DFT results

NiPd6Cu intermetallic (C2/m, monoclinic)
functional: DFT-r2SCAN
mean Bader effective charge Q_B of Ni: 0.42 e
mean Bader effective charge Q_B of Pd: -0.12 e
mean Bader effective charge Q_B of Cu: 0.29 e

CoRhPt6 intermetallic (P4/mmm, tetragonal)
functional: DFT-r2SCAN
mean Bader effective charge Q_B of Co: 0.77 e
mean Bader effective charge Q_B of Rh: 0.30 e
mean Bader effective charge Q_B of Pt: -0.18 e

WCo4Ni15 intermetallic (P4/mmm, tetragonal)
functional: DFT-r2SCAN
mean Bader effective charge Q_B of W: 0.86 e
mean Bader effective charge Q_B of Co: 0.25 e
mean Bader effective charge Q_B of Ni: -0.12 e